{"formula": "bare Mo(110) surface versus an amorphous Si3N4 surface with 4.3 NH2 per nm² and 4.3 NH per nm²", "case": "initial uptake of Mo(CO)6 after the inhibitor HCOOH (100 Pa; a full layer wherever it stays), p_precursor = 10 Pa", "xc": "transition-state theory on r2SCAN+rVV10 (no better than guessing on published processes)", "remark": "this method missed its lab check on sticking probabilities; first steps on ideal surfaces, not a film's selectivity; one patch of a glass that a learned potential made; the slab has a lower form; this approach missed its lab check on selectivity; uptake on Si3N4 may be too high", "log10[uptake rate on Mo(110) / uptake rate on Si3N4] at 150 °C": -8.8, "log10[uptake rate on Mo(110) / uptake rate on Si3N4] at 250 °C": -7.9}